{"compound": "AlN(10-10), with one OH on each top Al and one H on each top N", "system": "surface O atom (bonded to 2 H and Al; donating an H bond to Cl, donating an H bond to O; 0.1 Å above the adsorbate-free surface's top heavy atom) beside reacted HCl (split into Cl (with no bond to the surface) and H (on O)), coverage 1.08 per nm²", "method": "r2SCAN on r2SCAN+rVV10 geometries", "remark": "the surface is metastable, as it has a lower form; other products may be lower", "ground-state q_Bader(O) [e]": -1.46, "final-state partial charge on O from Bader analysis, including the charge of the core hole [e]": -0.88}
{"compound": "aqueous HF + H3O⁺ etch step on SiN_x (cage cluster Si4(NH)6, Si-N bond broken at corner SiH-NH, other corners H-passivated)", "system": "associative route in 1 M pre-associated etchant with 3 extra explicit solvent waters", "method": "ωB97M-V/C-PCM//B3LYP-D4", "remark": "this method missed its lab check", "Gibbs free energy of association of the separated reactants into the reactant complex at 25 °C [kJ/mol]": -24.0, "free energy ΔG of the reaction intermediate referenced to infinitely separated reactants (adduct, 25 °C) [kJ/mol]": -98.1, "G(product complex) − G(separated reactants) at 25 °C [kJ/mol]": -173.1}
{"compound": "wurtzite-type GaN", "system": "(0001) film, equibiaxial strain -2% (tensile positive)", "method": "r2SCAN+rVV10", "cell volume normalized per cation site [Å3]": 21.93, "axial ratio c/a": 1.678, "average internal cell parameter u, in units of c": 0.3715, "average in-plane normal stress, (σ1 + σ2)/2, tension positive [GPa]": -9.8}
{"compound": "trigonal yttrium oxyfluoride", "system": "tantalum interstitial defect", "method": "HSE06", "remark": "a lower state may be missing; this method missed its lab check on levels", "photoluminescence linewidth at 300 K for recombination of a valence-band hole with the defect in charge state +2 [eV]": 0.57}
{"compound": "vacuum-separated HfO2 (101) slab containing 2 cation planes and constructed from the tetragonal structure (space group P42/nmc)", "system": "3.6 × 3.6 × 5.2 Å cell setting, bare surfaces, lateral lattice parameters relaxed, areas from the unrelaxed slab", "method": "r2SCAN+rVV10", "remark": "not checked against measurements; the film left that phase as it relaxed, and what it became depends on the search", "average Bader charge per cation in cation layer 1 from each surface, both sides averaged [e]": 2.66}
{"compound": "amorphous InGaZnO4 with a low mass density of 4.75 g cm⁻³", "system": "In atom (bonded to 5 O at 2.06 to 2.22 Å), quenched sample no. 3, free of defects", "method": "HSE06 on r2SCAN geometries", "remark": "such values missed their lab check, which had only other elements; a learned potential made the glass", "¹¹⁵In NQCC (C_Q) [MHz]": 199}
{"compound": "tetragonal (P42/nmc) ZrO2 with Y on 6.25% of the cation sites and F on 3.12% of the anion sites", "system": "stress-free, one quasi-random Zr30Y2O62F2 cell", "method": "LDA", "remark": "not checked against measurements", "smallest pseudocubic lattice constant [angstrom]": 5.049, "intermediate axis length of the pseudocubic unit cell [angstrom]": 5.052, "longest pseudocubic lattice parameter [angstrom]": 5.124}
{"compound": "gaseous Nb(SH)4⁻", "system": "triplet, anion of: tetrakis(sulfanyl)niobium", "method": "ωB97X-D3(BJ)", "remark": "a ground state's spin is unsure", "Hirshfeld charge of the niobium atom [e]": 0.36, "Hirshfeld charge per sulfanyl ligand [e]": -0.34, "net Hirshfeld spin population at the Nb site": 1.59, "Hirshfeld spin population on each sulfanyl ligand": 0.10}
{"compound": "the gas-phase ion-pair formation e⁻ + CoCl2(OH2) → CoCl(OH2)⁺ + Cl⁻ + e⁻", "method": "ωB97M-V//ωB97X-D3(BJ)", "remark": "not checked against measurements", "reaction threshold energy from thermochemistry at 0 K [eV]": 7.74}
{"compound": "MgO", "space_group": "Fm-3m", "system": "vacancy on O's site, neutral, 1e20 defects/cm³", "method": "r2SCAN + T-matrix and Boltzmann transport", "remark": "this method missed its lab check; the change in the bonds probably reaches beyond the atoms calculated; a lower structure may have been missed; this charge state may not be the stable one", "lattice contribution to the thermal conductivity at 200 K [W/m-K]": 79.5, "lattice contribution to the thermal conductivity at 400 K [W/m-K]": 36.4, "lattice contribution to the thermal conductivity at 600 K [W/m-K]": 23.0}
{"compound": "Ru(10-11): cyclo[CH(O)CHCHCHCH]* → cyclo[CCHCH(O)CHCH]* + H*", "method": "harmonic transition-state theory on RPBE//rev-vdW-DF2", "log10(kf/s⁻¹) at 200 °C": 8.2, "log10(kf/s⁻¹) at 300 °C": 9.1, "log10(kf/s⁻¹) at 400 °C": 9.7, "log10 kb (s⁻¹ per site, unit coverages) at 300 °C": 7.4}
{"compound": "W (110), bare", "system": "tetrakis(dimethylamido)hafnium adsorbed on a full inhibitor layer of N,N-dimethylaniline (bound by PhNMe2 → C8H10N* + ½ H2; 2.0 per nm²), cell footprint 1.48 nm²", "method": "transition-state theory on optB88-vdW//r2SCAN+rVV10", "remark": "not checked against measurements; with estimated vibrations", "activation energy for molecular desorption from the Arrhenius equation at 250 °C [eV]": 0.94, "log10[k_des,mol (s⁻¹)] at 150 °C": 7.9, "log10[k_des,mol (s⁻¹)] at 250 °C": 10.1, "log10[k_des,mol (s⁻¹)] at 350 °C": 11.5}
{"compound": "amorphous SiO2 with an areal OH density of 4.1 groups/nm²", "system": "reaction OH* + MeSO3H → O3SMe* + H2O (surface group's replacement), cell cross-section 1.45 nm² parallel to the surface", "method": "transition-state theory on RPBE//r2SCAN+rVV10", "remark": "not checked against measurements; one patch of a glass that a learned potential made", "decadic logarithm of the rate per available site in 1/s, from the gas phase over the barrier, at 1 Torr and 200 °C": -11.5, "decadic logarithm of the rate per available site in 1/s, from the gas phase over the barrier, at 1 Torr and 300 °C": -9.7, "decadic logarithm of the rate per available site in 1/s, from the gas phase over the barrier, at 1 Torr and 400 °C": -8.5, "log10 of the rate constant in s⁻¹ from the adsorbed state at 100 °C": -4.7, "log10 of the rate constant in s⁻¹ from the adsorbed state at 200 °C": -1.4, "log10 of the rate constant in s⁻¹ from the adsorbed state at 300 °C": 0.7}
{"compound": "zirconium trialuminide", "space_group": "I4/mmm", "system": "aluminum vacancy, D0₂₃ structure", "method": "r2SCAN + transition-state theory with r2SCAN vibrations", "remark": "this method missed its lab check on diffusion in compounds", "log10 of the basal-plane defect diffusion coefficient in cm²/s at 300 °C": -10.9}
{"compound": "gaseous InCpMe2⁺", "system": "doublet, cation of: (cyclopentadienyl)dimethylindium", "method": "ωB97X-D3(BJ)", "Hirshfeld charge of the indium atom [e]": 0.72, "charge on the Cp moiety from Hirshfeld population analysis [e]": 0.37, "net charge on each methyl ligand from Hirshfeld population analysis [e]": -0.04, "net Hirshfeld spin population at the In site": 0.02, "Hirshfeld spin on Cp": 0.93, "Hirshfeld spin population on each methyl ligand": 0.04}
{"compound": "tetragonal (P42/nmc) ZrO2 with Al on 6.25% of the cation sites and compensating vacancies on 1.56% of the O sites", "system": "clamped to the polar phase's (001) plane at -3% biaxial strain, in its own lowest orientation, one quasi-random Zr30Al2O63 cell", "method": "r2SCAN", "remark": "the same calculation in r2SCAN+rVV10 missed its lab check", "relative energy (polar Pca2_1 film = 0) [meV per formula unit]": -34.7}